Calculated properties

formula & case & functional & remark & result \\
\hline
amorphous SiO2 surface bearing 4.1 OH groups per nm² & reaction O-[C3H9Si]* + Ta(NtBu)(NMe2)3 → O-Ta(NtBu)(NMe2)2* + [C3H9Si]NMe2 (Ta(NtBu)(NMe2)3 = (tert-butylimido)tris(dimethylamido)tantalum) at a full inhibitor layer of (dimethylamino)trimethylsilane (bound by SiMe3(NMe2) + H* → SiC3H9* + C2H7N; 2.8 per nm²), 1.45 nm² slab cell, gas phase at 10 Pa & transition-state theory on ωB97M-V//r2SCAN+rVV10 & not checked against measurements; from a constrained structure, not a true saddle; one patch of a glass that a learned potential made; the slab has a lower form; with estimated vibrations & log10 of the rate constant from the adsorbed state in s⁻¹ at 250 °C -13.0 \\
amorphous HfO2 with a surface F density of 6.7 nm⁻² & reaction HfCl4 → HfCl3* + Cl*, 1.19 nm² slab cell, gas phase at 10 Pa & transition-state theory on rev-vdW-DF2//r2SCAN+rVV10 & this method missed its lab check on sticking probabilities; a lower path may exist; an unconfirmed saddle; one patch of a glass that a learned potential made; the saddle may be that of another motion; the slab has a lower form; with estimated vibrations & log10(k_rev/s⁻¹) at 250 °C 7.9 \\
clean (100) surface of TiN & reaction Mo(CO)6 → Mo(CO)5* + CO* at a full inhibitor layer of methanesulfonic acid (bound by MeSO3H → CH3SO3* + ½ H2; 5.6 per nm²), 1.78 nm² slab cell, gas phase at 10 Pa & transition-state theory on rev-vdW-DF2//r2SCAN+rVV10 & not checked against measurements; from a constrained structure, not a true saddle; its electronic state is in doubt; with estimated vibrations & log10 of the rate constant from the adsorbed state in s⁻¹ at 250 °C -58.7 \\
bare Cu(111) surface & reaction Ru(dmpd)2 → C14H21Ru* + H* (by C-H scission; Ru(dmpd)2 = bis(2,4-dimethylpentadienyl)ruthenium) at a full inhibitor layer of aniline (bound by aniline → C6H6N* + ½ H2; 5.4 per nm²), less one molecule per cell,, 1.48 nm² slab cell, gas phase at 10 Pa & transition-state theory on r2SCAN+rVV10 & not checked against measurements; a product has no bond to the surface, and might desorb; with estimated vibrations & log10(r_net / s⁻¹) per site at 150 °C, competing reactions neglected -32.6; log10(r_net / s⁻¹) per site at 250 °C, competing reactions neglected -26.6; log10(r_net / s⁻¹) per site at 350 °C, competing reactions neglected -22.4 \\